Calculations on the reaction Ru(acac)2(CO)2 → Ru(acac)(CO)2* + acac* (Ru(acac)2(CO)2 = bis(acetylacetonato)dicarbonylruthenium) at a full inhibitor layer of butanethiol (bound by BuSH → C4H9S* + ½ H2; 5.7 per nm²) on bare Ru(0001) (1.57 nm² cell, gas at 10 Pa) with transition-state theory on rev-vdW-DF2//r2SCAN+rVV10 (remark: not checked against measurements; a structure isn't fully relaxed; a surface atom is drawn up, over an unknown barrier; from a constrained structure, not a true saddle; the final products' energy is unknown; with estimated vibrations) yield a log10 of the net rate per site in s⁻¹, ignoring competing reactions (150 °C) of -93.3, a log10 of the net rate per site in s⁻¹, ignoring competing reactions (250 °C) of -76.1 and a log10 of the net rate per site in s⁻¹, ignoring competing reactions (350 °C) of -64.5.

With rev-vdW-DF2//r2SCAN+rVV10, we obtain for the reaction O-H* + Ru(tmm)(CO)3 → O-Ru(CO)3(tmm·H)* (Ru(tmm)(CO)3 = tricarbonyl(trimethylenemethane)ruthenium) on low-cristobalite SiO₂(101) carrying 4.9 single (non-geminal) silanols per nm² (surface cell area 1.63 nm²) (remark: r2SCAN+rVV10 missed its lab check on barriers; the saddle may be that of another motion) an activation barrier (from the adsorbed state) of 1.10 eV and a transition-state energy (relative to the separated reactants) of 0.60 eV.

Calculations on the reaction HfCl4 → HfCl3* + Cl* at a full inhibitor layer of (dimethylamino)dimethyl(3,3,3-trifluoropropyl)silane (bound by SiMe2(C2H4CF3)(NMe2) → SiC6H13NF3* + CH3*; 1.3 per nm²), less one molecule per cell, on W (110), bare (1.48 nm² supercell, gas pressure 10 Pa) with transition-state theory on r2SCAN+rVV10 (remark: not checked against measurements; the product can fall back, so it assumes a further step that takes 1 s; with estimated vibrations) yield a log10 of the net rate per site in s⁻¹, ignoring competing reactions (150 °C) of 1.9, a log10 of the net rate per site in s⁻¹, ignoring competing reactions (250 °C) of 1.6 and a log10 of the net rate per site in s⁻¹, ignoring competing reactions (350 °C) of 1.5.

Calculations on the reaction F* + MoO2Cl2 → MoO2FCl2* (bound by one of its O in the place of that F) on F-covered TiN(111) with all sites of the next N plane occupied by F (0.93 nm² supercell, gas pressure 10 Pa) with transition-state theory on r2SCAN+rVV10 (remark: this method missed its lab check on sticking probabilities; a higher saddle may lie on the way; includes a rearrangement of the surface; the saddle may be that of another motion) yield a Arrhenius activation energy of the reaction from the adsorbed state (250 °C) of 0.02 eV, a log10 of the prefactor of the reaction from the adsorbed state in s⁻¹ (250 °C) of 13.0, a log10 of the rate constant of the reaction from the adsorbed state in s⁻¹ (250 °C) of 12.8 and a log10 of the forward rate per site in s⁻¹, ignoring the reverse reaction (250 °C) of 4.2.

Calculations on the reaction HfCp(NMe2)3 → Hf(C5H5)(NMe2)2* + NMe2* (HfCp(NMe2)3 = (cyclopentadienyl)tris(dimethylamido)hafnium) at a full inhibitor layer of (dimethylamino)dimethyl(octyl)silane (bound by SiMe2(nOct)(NMe2) → SiC12H28N* + ½ H2; 1.3 per nm²) on Cu (111), bare (1.48 nm² supercell, gas pressure 10 Pa) with transition-state theory on rev-vdW-DF2//r2SCAN+rVV10 (remark: not checked against measurements; an unconfirmed saddle; with estimated vibrations) yield a log10 of the rate constant of the reaction from the adsorbed state in s⁻¹ (250 °C) of -13.7.

With r2SCAN+rVV10, we obtain for the reaction [C4H9S]* + Hf(NMe2)4 → NMe2* + [C4H9S]Hf(NMe2)3 (Hf(NMe2)4 = tetrakis(dimethylamido)hafnium) at a full inhibitor layer of butanethiol (bound by BuSH → C4H9S* + H*; 0.8 per nm²) on bare a-HfO₂ (surface cell area 1.19 nm²) (remark: not checked against measurements; in the adsorbed product the ligand only bridges to the surface; one patch of a glass that a learned potential made) a reaction energy (from the separated reactants to the adsorbed products) of -1.26 eV.

Calculations on the reaction [C6H5N]H* + Ta(NtBu)(NMe2)3 → [C6H5N]Ta(NtBu)(NMe2)2* + HNMe2 (Ta(NtBu)(NMe2)3 = (tert-butylimido)tris(dimethylamido)tantalum) at a full inhibitor layer of aniline (bound by aniline → C6H6N* + ½ H2; 2.6 per nm²) on Mo (110), bare (surface cell area 1.54 nm²) with r2SCAN+rVV10 yield a Bader charge of the reacting H atom at the transition state of 0.46 e and a Bader charge of the reacting Ta atom at the transition state of 2.51 e.